formula, symmetry, case, theory, remark, result
V_O near the interface of HfO₂/SiO₂ on Si₀.₇₅Ge₀.₂₅(001) pseudomorphically strained to Si, -, "0.7 Å into the amorphous SiO2 from interface 1, the upper (001) face of Si0.75Ge0.25 against SiO2, total charge 0, reaction: Si-Si + HF → Si-F + H-Si", HISS, one path at one site in one model; not checked against measurements, "initial-state energy relative to the isolated neutral site and gas-phase HF -0.20 eV; ETS − E(site⁰) − E(HF, gas) 1.16 eV"
gas-phase dissociative ionization e⁻ + Co(MeCp)H → CoH + MeCp⁺ + 2 e⁻, -, -, CCSD(T)//ωB97X-D3(BJ), not checked against measurements; spin-contaminated; a ground state's spin is unsure, reaction threshold energy from thermochemistry at 0 K 11.70 eV
HI adsorbed on Mo/Si-terminated tetragonal MoSi2(110), -, -, r²SCAN+rVV10//rev-vdW-DF2, the same calculation in rev-vdW-DF2 missed its lab check on binding energies, Gibbs adsorption energy within the harmonic approximation at 200 °C and 10 Pa 0.25 eV; Gibbs adsorption energy within the harmonic approximation at 300 °C and 10 Pa 0.47 eV; Gibbs adsorption energy within the harmonic approximation at 400 °C and 10 Pa 0.68 eV
bare GaN(10-10), -, "ordered monolayer of the alcohol C4H10O (R-OH → RO* + H*, R = butyl, H* on a surface anion), 4.06 molecules per nm², 2 per cell", rev-vdW-DF2, -, no. of gauche bonds in tails 0 per cell; mean count of surface attachment bonds 1 per molecule; average O–Ga bond length (molecule–surface) 1.85 Å
bare Cu(100), -, "ordered monolayer of the alcohol C4H10O (R-OH → RO* + ½ H2, R = butyl), 3.94 molecules per nm², 1 per cell", BEEF-vdW on rev-vdW-DF2 geometries, this kind of calculation missed its lab check; such changes were mostly too negative, work function shift ΔΦ on coating -1.19 eV
non-crystalline Ga₂O₃, -, "Ga atom (bonded to 5 O at 1.87 to 1.97 Å), no defects, quench #7", DFT (r2SCAN), "such values missed their lab check; a learned potential made the glass; the sign means little, as η is near 1", C_Q (e²qQ/h) of ⁷¹Ga 12.8 MHz; electric field gradient asymmetry parameter 0.95
titanium monosilicide, Pnma, "titanium-site vanadium, chemical-potential range limited by precipitation of the pure elements or by vacancies forming spontaneously, without other compounds as competing phases", PBEsol on r²SCAN geometries, not checked against measurements, dissolution energy of V from bulk V (Ti-rich) 0.85 eV; dissolution energy of V from bulk V (Si-rich) -0.86 eV
corundum (alumina), -, "aluminum-site carbon next to a missing oxygen atom, μ_tot(q = +3) = 0 μB, μ_tot(q = +2) = 1 μB, q = +2 in a metastable atomic configuration", DFT (r2SCAN), it has rearranged away from the named sites; one charge is never the lowest (negative U); an unsure charge correction; this method missed its lab check, transition level ε(3+/2+) measured from the VBM 3.16 eV; transition level ε(3+/2+) measured down from the CBM 3.99 eV
zincblende gallium phosphide, -, "gallium-site technetium, charge 0, atom: Ga with 4 P at 2.36 to 2.38 Å, 3.9 Å from the defect", HSE06 ΔSCF on r²SCAN geometries, "such values missed their lab check, which had only other elements; one k-point can split like atoms by about 0.3 eV", Ga 2p core-level binding energy shift from the defect-free crystal -0.09 eV
vapor-phase ligand metathesis of Al(CH₃)₂Cl with GeH₄ giving AlH(CH₃)Cl and GeH₃CH₃, -, -, transition-state theory with Eckart tunneling on r²SCAN-D4//ωB97X-D3(BJ), not checked against measurements, log₁₀[k∞(100 °C)/(cm³ molec⁻¹ s⁻¹)] -29.6; log₁₀[k∞(200 °C)/(cm³ molec⁻¹ s⁻¹)] -26.3; log₁₀[k∞(300 °C)/(cm³ molec⁻¹ s⁻¹)] -24.0; log₁₀[k∞(400 °C)/(cm³ molec⁻¹ s⁻¹)] -22.4
a-In-Zn-O (cation ratio In:Zn = 5:1), -, "O atom (bonded to 4 In at 2.07 to 2.33 Å), no defects, quench #7", DFT (r2SCAN), such values missed their lab check; a learned potential made the glass, ¹⁷O C_Q -3.50 MHz; electric field gradient asymmetry parameter 0.72
interstitial K near the interface of Si4O5N2 on Si(001), -, "0.3 Å into the Si from interface 2, bonded to 1 H + 2 N + 6 O at charge +1, bonded to 1 H + 2 N + 2 O + 2 Si at charge -1", hybrid DFT (HSE06), one site in one model; a metastable level; includes a wider rearrangement of the stack; this method missed its lab check, "Fermi energy relative to the Si VBM at which charge states 0 and -1 are equally stable 1.09 eV; EC − Et (0/-1, Si) 0.04 eV; 0/-1 CTL referenced to the VBM of amorphous Si₄O₅N₂ 3.30 eV; trap level (0/-1) below EC of a-Si₄O₅N₂ 2.70 eV"
α-cristobalite SiO₂(101) with 4.9 Q3 silanols (single Si-OH) per nm², -, "reaction O-Co(C5H5)* + H2O2 → O-Co(OOH)* + CpH (co-reactant's ligand exchange; following O-H* + CoCp2 → O-Co(C5H5)* + CpH; the grafted Co is bonded to one O and one OH of the surface), 1.63 nm² surface cell", ωB97M-V//r²SCAN+rVV10, not checked against measurements; the reference surface isn't in its lowest form; the reference surface relaxed to a lower form; the surface rearranged as it relaxed, "adsorption energy prior to reaction, negative for binding -0.57 eV; reaction energy after desorption of the gaseous product, relative to the separated reactants 0.45 eV; energy change from separated reactants to products still adsorbed on the surface -0.33 eV; desorption energy of the gaseous product 0.78 eV"
elementary step SiH₃CH₃* → SiH₂CH₃* + H* on Mo₃Si(110) (Si termination) with CH₃ pre-adsorbed at 7.4 per nm², -, surface cell area 1.35 nm², rev-vdW-DF2, "this method missed its lab check on clean surfaces' barriers; the layer rearranges into a lower form than its reference; the layer has a lower arrangement that the search missed; the layer rearranges into a higher form than its reference, and a lower one may exist", reverse reaction barrier with respect to separately adsorbed products 0.65 eV
beta-silicon nitride, -, "silicon-site phosphorus next to silicon-site phosphorus, μ_tot(q = +1) = 1 μB, μ_tot(q = 0) = 0 μB, q = +1 in a metastable atomic configuration", DD-r²SCAN, it has rearranged away from the named sites; one charge is never the lowest (negative U); such values missed their lab check, "E_rel (q = +1, from the q = 0 geometry) 1.33 eV; dimensionless Huang–Rhys coupling constant S for the defect relaxing in charge state +1 from its charge 0 geometry 27; effective phonon frequency ħΩ for charge state +1 in the +1/0 configuration coordinate diagram 44 meV; E_rel (q = 0, from the q = +1 geometry) 1.61 eV; dimensionless Huang–Rhys coupling constant S for the defect relaxing in charge state 0 from its charge +1 geometry 29; effective phonon frequency ħΩ for charge state 0 in the +1/0 configuration coordinate diagram 51 meV"
"Ag(111) slab, initially bare, with H surface coverage of 20.8 atoms per square nanometre", -, 0.86 nm² surface cell, r²SCAN+rVV10, "a rebuilt layer, which a real surface needn't reach; this method missed its lab check on level shifts", work function 4.72 eV; work function shift with respect to the unmodified surface 0.21 eV
clean GaAs(110), -, "F atom (bonded to 2 Ga of the surface) of reacted ClF3 (split into Cl (on As), F (on As) and 2 × F (on Ga)), coverage = 0.74/nm2", r²SCAN on r²SCAN+rVV10 geometries, other products may be lower, "Bader charge on F in the ground state -0.78 e; atoms-in-molecules (AIM) charge on F with the core vacancy present and its charge counted -0.06 e; screening electrons gained by the adsorbate with the core hole (Bader count, which overstates charge transfer) 0.23"
W adatom on Pd(100), -, -, DFT-PBEsol, -, "adatom–Pd bond length (shortest) at the lowest-barrier diffusion transition state 2.24 Å; adatom z coordinate at the saddle point of the easiest hop, with the clean surface's topmost atom at z = 0 1.41 Å; Bader charge in the transition state (TS) of the easiest hop 0.77 e; absolute value of the Hirshfeld-projected spin moment on the adatom, easiest-hop TS 1.15 μ_B"
HfZrO4, Pc, "C on O's site next to interstitial H, on the O site with 1 Hf + 2 Zr neighbours at a mean 2.11 Å, net spin 0 μB at charge +1 and 1 μB at charge 0", hybrid DFT (HSE06), a lower electronic state was found; one charge is never the lowest (negative U); one vibration describes it poorly; from an extrapolated curve; such values missed their lab check, dimensionless Huang–Rhys coupling constant S for the defect relaxing in charge state 0 from its charge +1 geometry 82
niobium disilicide, P6₂22, interstitial rhodium atom, DFT (r2SCAN), not checked against measurements, "dissolution energy of Rh, referenced to bulk Rh 1.86 eV"
bare Ta(110), -, "ordered monolayer of the carboxylic acid C13H10O2 (R-COOH → RCOO* + ½ H2, R = biphenyl-4-yl), 3.72 molecules per nm², 2 per cell", r²SCAN+rVV10 on rev-vdW-DF2 geometries, not checked against measurements, work function of the bare surface 5.01 eV
amorphous In-Ga-Zn-O (In:Ga:Zn = 2:1:2), -, "O atom (bonded to 1 In, 1 Ga and 1 Zn; 2.91 Å from the defect) at interstitial H (charge -1; as H on metal; nearest metals Ga at 1.7 Å, In at 1.8 Å, Zn at 3.0 Å, In at 3.0 Å and Zn at 3.1 Å)", DFT (r2SCAN), "not checked against measurements; a learned potential made the glass; usually not the lowest form at this charge; includes a lasting rearrangement of the glass; without the cell's charged background, about 0.2 eV higher per unit of positive charge; with the core hole its sign may differ", "O 1s XPS binding energy shift (initial-state approximation) referenced to the mean of all O sites in the defect-free film -0.11 eV; ΔEB(O 1s, initial state) with respect to the same site in the defect-free cell 0.10 eV"
"ZrO₂:(Si,Sn) in the polar Pca2₁ phase, on 3.12% and 3.12% of cation sites respectively", -, "unstressed, one Zr₃₀SiSnO₆₄ special quasi-random structure, single-domain, long axis labelled 1, positive 3 along the polarization relative to the fluorite parent phase", DFT-PBEsol, not checked against measurements, "piezoelectric coefficient d33 -3.1 pm/V; piezoelectric coefficient d31 -5.9 pm/V; piezoelectric coefficient d32 -3.3 pm/V; piezoelectric coefficient d15 -6.6 pm/V; piezoelectric coefficient d24 16.9 pm/V; substrate-clamped piezoelectric response d33,f along c -5.47 pm/V"
reaction Ti(N(CH3)2)3Cp(g) + NH3(g) → TiN(s) + CpH(g) + HN(CH3)2(g) + 2 CH3NCH2(g) + 3/2 H2(g), -, -, r²SCAN+rVV10//rev-vdW-DF2, "this method missed its lab check, putting depositions too far uphill", "ΔE_rxn (electronic) 2.12 eV; free energy change of the reaction at 200 °C, 1 bar of each gas -0.82 eV; free energy change of the reaction at 300 °C, 1 bar of each gas -1.32 eV; free energy change of the reaction at 400 °C, 1 bar of each gas -1.82 eV"